1. GeK2Se4Zn in P4/nbm: B3LYP theoretical Eg (direct) 2.746 eV
2. SSe3Sr6Te2 in C2/m, with the lattice vectors of Ba6SSe3Te2: HSE06 theoretical Eg (direct) 2.901 eV
3. HfO4Pt in C2/m: sX-LDA theoretical Eg (direct) 3.631 eV
4. AgH4Tl3 in Imm2, with the lattice vectors of Cs3AgH4: HLE16 theoretical Eg (direct) 2.440 eV
5. HgMg2SSe3Zn in Cm, at 4.5 GPa: HSE06 theoretical Eg (direct) 2.467 eV, hole effective mass (harmonic mean over directions) 0.401 m₀
6. TlGaTe2 (thallium gallium telluride) in Ama2, with the lattice vectors of CsGaTe2: HSEsol theoretical Eg (direct) 1.456 eV
7. monoclinic silver carbonate, uniaxial strain ε = +2% along [001]: HSE06 theoretical Eg (direct) 2.849 eV
8. Cd5MgS5Se in P3m1: mTASK theoretical Eg (direct) 2.706 eV